{"formula": "tetragonal ordered Sc0.8In0.2N", "sg": "No. 139", "xc": "PET-OMAD-S (machine-learned potential)", "bulk modulus B_0 [GPa]": 195}
{"formula": "trigonal Sn2SiGe3", "sg": "No. 156", "xc": "PBEsol", "bulk modulus B_0 [GPa]": 60}
{"formula": "cubic ordered GaSb0.25As0.75", "sg": "No. 215", "xc": "PBEsol", "bulk modulus B_0 [GPa]": 64}
{"formula": "monoclinic Co2AgCu", "sg": "No. 8", "xc": "EAM (force field)", "bulk modulus B_0 [GPa]": 140}
{"formula": "cubic RbCdBr3", "sg": "No. 221", "xc": "rev-vdW-DF2", "bulk modulus B_0 [GPa]": 28}
{"formula": "orthorhombic TaW2Mo2", "sg": "No. 42", "xc": "PET-OMAD-S (machine-learned potential)", "bulk modulus B_0 [GPa]": 256}
{"formula": "triclinic Y4TiNi3O12", "sg": "No. 2", "xc": "SevenNet-0 (machine-learned potential)", "bulk modulus B_0 [GPa]": 135}
{"formula": "trigonal ordered In0.5Al0.5P0.5Sb0.5", "sg": "No. 156", "xc": "PBE", "bulk modulus B_0 [GPa]": 51}
{"formula": "monoclinic ordered MgAl0.5In0.5PO5", "sg": "No. 4", "xc": "MACE-MPA-0 (machine-learned potential)", "bulk modulus B_0 [GPa]": 63}
{"formula": "BiSbTe3", "sg": "P2/m", "xc": "SevenNet-l3i5+D3(BJ) (machine-learned potential)", "bulk modulus B_0 [GPa]": 38}
{"formula": "monoclinic Li2H4O2BrCl", "sg": "No. 11", "xc": "PBEsol", "bulk modulus B_0 [GPa]": 28}
{"formula": "monoclinic PdCo2IrSi8", "sg": "No. 10", "xc": "MACE-MPA-0 (machine-learned potential)", "bulk modulus B_0 [GPa]": 172}
{"formula": "In3Ga2N2As3", "sg": "Cm", "xc": "MACE-MPA-0 (machine-learned potential)", "bulk modulus B_0 [GPa]": 68}
{"formula": "tetragonal Si2GeC", "sg": "No. 115", "xc": "PET-OMat-S (machine-learned potential)", "bulk modulus B_0 [GPa]": 113}
{"formula": "tetragonal ordered Co2Hf0.5Zr0.5Si2", "sg": "No. 123", "xc": "PET-OMat-S (machine-learned potential)", "bulk modulus B_0 [GPa]": 179}
{"formula": "cubic SeS3", "sg": "No. 229", "xc": "rev-vdW-DF2", "bulk modulus B_0 [GPa]": 82}
{"formula": "trigonal InGa5P5As", "sg": "No. 156", "xc": "PBE", "bulk modulus B_0 [GPa]": 70}
{"formula": "triclinic ordered Sn0.25Ge0.25Si0.5O2", "sg": "No. 1", "xc": "SevenNet-0 (machine-learned potential)", "bulk modulus B_0 [GPa]": 11}
{"formula": "Na3Li5Se4", "sg": "P-43m", "xc": "PBE", "bulk modulus B_0 [GPa]": 29}
{"formula": "orthorhombic Bi2PCl2I", "sg": "No. 31", "xc": "SevenNet-l3i5+D3(BJ) (machine-learned potential)", "bulk modulus B_0 [GPa]": 23}
{"formula": "hexagonal WN2", "sg": "No. 187", "xc": "r2SCAN", "bulk modulus B_0 [GPa]": 376}
{"formula": "monoclinic ordered Pt2Ge0.25Si0.75", "sg": "No. 12", "xc": "SevenNet-0 (machine-learned potential)", "remark": "doubtful", "bulk modulus B_0 [GPa]": 188}
{"formula": "monoclinic Y2Re4Si2BC", "sg": "No. 12", "xc": "MACE-MPA-0 (machine-learned potential)", "bulk modulus B_0 [GPa]": 177}
{"formula": "trigonal ordered Al0.75Ga0.25Te0.5Se0.5", "sg": "No. 156", "xc": "PET-OMat-S+D3(BJ) (machine-learned potential)", "bulk modulus B_0 [GPa]": 27}